DFT results

We ran a mean-field microkinetic model on RPBE//rev-vdW-DF2 (worse than guessing on published processes) on thermal ALD of TiSi2 on Si-terminated C54-TiSi2(111) from Ti(CH3CH(CH3)O)4, then SiH2I2 (doses: 10 Pa for 2 s then 100 Pa for 10 s, with 5 s purges) (remark: this model missed its lab check; the model has no sink for the precursor's carbon, so any that stays limits growth; saturation is unsure, as dense layers rebuild the surface; no growth of TiSi2; that may be false, as this functional puts deposition too far uphill; not yet steady) and found that its net Si growth per cycle at 300 °C is 0.0058 atoms/nm², its net Ti growth per cycle at 300 °C is 0.00 atoms/nm², its net Si growth per cycle at 400 °C is 0.011 atoms/nm² and its net Ti growth per cycle at 400 °C is 0.00 atoms/nm².